Calculated properties

Formula & System & Method & Remark & Result \\
\hline
Ru(CO)5(a) → Ru(CO)4(a) + CO(a) on oxygen-precovered ruthenium (0001) at 10.1 O nm⁻² & 1.59 nm² surface supercell & rev-vdW-DF2 & this method missed its lab check on clean surfaces' barriers; the top lies below the separated reactants or products & apparent activation energy relative to the gas-phase reactant -2.16 eV; transition-state energy relative to that on the clean surface, both referenced to the gas phase 2.35 eV \\
reaction Ti(N(CH3)2)4* → Ti(CH3NCH2)(N(CH3)2)3* + H* on Si-terminated C54-TiSi2(111) precovered with 8.8 Si per nm² & 1.82 nm² surface supercell & RPBE//rev-vdW-DF2 & the search may have missed a lower arrangement of the layer & apparent activation energy relative to the gas-phase reactant 1.39 eV \\
formation of C2H5* and I* from CH3CH2I* on the Mo(110) slab with EtCp preadsorbed at a surface density of 2.3 nm⁻² & 1.75 nm² surface supercell & r2SCAN+rVV10//rev-vdW-DF2 & the same calculation in rev-vdW-DF2 missed its lab check on clean surfaces' barriers; the barrier may be too high, as the path starts above the reactants' lowest state; the barrier may be too low, as DFT didn't follow the whole path; any barrier to entering the layer is left out & apparent activation energy relative to the gas-phase reactant -0.62 eV \\
surface reaction SiH4_ad → SiH3_ad + H_ad on Si-terminated WSi2(112) (tetragonal phase) in the presence of 14.5 coadsorbed O per nm² & 1.24 nm² surface supercell & rev-vdW-DF2 & this method missed its lab check on clean surfaces' barriers; the layer has a lower arrangement that the search missed; the barrier may be too high, as the path starts above the reactants' lowest state; the surface itself rearranges; the layer rearranges into a higher form than its reference, and a lower one may exist; may include a further rebuilding of the surface & apparent activation energy relative to the gas-phase reactant 1.82 eV \\
Ir(CH2CHCH2)3* → Ir(CH2CHCH2)2(CH2CCH2)* + H* on Ir(111) precovered with 5.0 O/nm² & 1.61 nm² surface supercell & optB88-vdW//rev-vdW-DF2 & the same calculation in rev-vdW-DF2 missed its lab check on clean surfaces' barriers; any barrier to entering the layer is left out & apparent activation energy relative to the gas-phase reactant -0.99 eV \\
reaction Co(tmeda)Cl2* → Co(CH3N(CH2)CH2CH2N(CH3)CH3)Cl2* + H* on Si-terminated CoSi2(111) precovered with 2.7 N(CH3)2 per nm² & 1.49 nm² cell, tmeda: tetramethylethylenediamine & r2SCAN+rVV10//rev-vdW-DF2 & the same calculation in rev-vdW-DF2 missed its lab check on clean surfaces' barriers; further bonds break past the saddle & apparent activation energy relative to the gas-phase reactant 0.35 eV \\
reaction Rh(cod)(Cp)* → Rh(cyclo[CH2CH2CHCHCH2CHCHCH])(Cp)* + H* on Rh(211) precovered with 7.3 CO per nm² & 1.78 nm² cell, cod: 1,5-cyclooctadiene & rev-vdW-DF2 & this method missed its lab check on clean surfaces' barriers; the barrier may be far too high, as the path may not begin at the reactant's lowest pose & apparent activation energy relative to the gas-phase reactant -1.17 eV; transition-state energy relative to that on the clean surface, both referenced to the gas phase 1.57 eV \\
reaction Al(C2H5)2(EtCp)* → Al(C2H5)(EtCp)* + C2H5* on Al-terminated NiAl(100) & - & optB88-vdW//rev-vdW-DF2 & the same calculation in rev-vdW-DF2 missed its lab check & apparent activation energy relative to the gas-phase reactant -2.45 eV \\